Calculated properties

crystal, case, theory, ε_HOMO [eV], orbital energy of the possibly diffuse LUMO [eV], solvation energy ΔE_solv in implicit solvent [kJ/mol], molecular dipole moment referenced to the center of mass [D]
aqueous [Cr(SO4)(H2O)5]⁺, "octahedral, quartet, ligand bound by 1 sulfuryl O; ligand, in any protonation state: sulfate", ωB97M-V/SMD//B3LYP-D4 with no outer waters, -10.387, -0.097, -598.2, 31.38